First-principles data

| Crystal | Symmetry | Case | Functional | Remark | Result |
|---|---|---|---|---|---|
| orthorhombic BiSbS₃ | Pnma | - | r²SCAN+D4 | - | mass density 5.62 g cm⁻³; energy above the convex hull of competing phases 4 meV/atom |
| ScAlO₃ perovskite | Pnma | - | the study of doping limits (r²SCAN, against HSE06's band edges) | - | n-type Fermi-level pinning position below the conduction band edge 1.12 eV; Fermi-level limit for hole doping, measured upward from the top of the valence band 0.74 eV; lesser of the p-type doping limit above E_V and the n-type doping limit below E_C 0.74 eV |
| orthorhombic Lu₂SeS₂ | Immm | - | r²SCAN+rVV10 | - | volume per atom 25 Å³/atom |
| tetragonal ZnBeO₂ | I-42d | neutral V_{Zn} | DFT-r2SCAN | - | change in net spin moment caused by a single vacancy 2 μB |
| Fe3GaSi2 | P6/mmm | (30-31) surface | DFT-r2SCAN | - | surface energy γ 2.0 J/m2 |
| monoclinic Na₂Y₂B₂TeO₁₀ | P2₁/c | - | G0W0 with spin-orbit coupling | - | calculated band gap 6.2 eV |
| trigonal Zn₂Ni(BC₄N₄)₃(CN)₄ | P3m1 | - | r²SCAN+rVV10 | - | volume per atom 16 Å³/atom |
| monoclinic Zn₁₇RhW₁₈N₃₆ | C2/m | - | r²SCANh | the magnetic order is undecided | largest atom-resolved magnetic moment 0.66 μB; J_s 0.02 T |
| LiBa2ScO4 | P4/mmm | - | DFT-r2SCAN | - | G-modulus 25 GPa; Young's modulus 69 GPa |
| Mg2ZnSeS2 | Cmc21 | (110) surface | r²SCAN+rVV10 | - | χ (semilocal DFT) 3.29 eV; depth of the valence band maximum below the vacuum level in semilocal DFT 6.65 eV |
| hexagonal YbIn₂ | P6₃/mmc | (11-20) slab | r²SCAN+rVV10 | - | surface energy γ 1.1 J/m2 |
| monoclinic Sr₂ZnTeO₆ | C2/m | - | DFT-HSE06 | - | volume per atom 13 Å³/atom |
| Pb3TiO6 | C2/m | - | DFT-HSE06 | - | calculated band gap 1.9 eV |
| ZnBe3Te4 | P-43m | - | the study of doping limits (r²SCAN+rVV10, against HSE06's band edges) | - | n-type Fermi-level pinning position below the conduction band edge 0.812 eV; Fermi-level limit for hole doping, measured upward from the top of the valence band -0.82 eV |
| monoclinic BaHCl₃ | P2₁/c | - | r²SCAN+U, at the ground state's structure | - | estimated energy separation from the Ce³⁺ 5d state to the conduction band minimum 2.43 eV |
| tetragonal Ba₇Cu₁₆AlO₁₆ | I-42m | - | DFT-PBEsol | - | volume per atom 15 Å³/atom |